Computed values

With r²SCAN+rVV10, for the best-conducting or the mean polarisation, we obtain for Al5Cu8Re2 (I4/mmm) (wavelength: 633, thickness: 10) a lowest plasmon resonance energy (max-conductivity or avg. polarization) of 19.15 eV.
With r²SCAN, for the best-conducting or the mean polarisation, we obtain for NbTaS (P4/nmm) (wavelength: 633, thickness: 10) a lowest plasmon resonance energy (max-conductivity or avg. polarization) of 22.87 eV.
Calculations on PbBa2Sb2 (Immm) with r²SCAN+rVV10, for the best-conducting or the mean polarisation (remark: above a zero of ε1 at 0.70 eV that is too damped to count) yield a lowest plasmon resonance energy (max-conductivity or avg. polarization) of 10.28 eV.
Calculations on SnNiCu2 (F-43m) with r²SCAN+rVV10, for the best-conducting or the mean polarisation yield a lowest plasmon resonance energy (max-conductivity or avg. polarization) of 13.92 eV.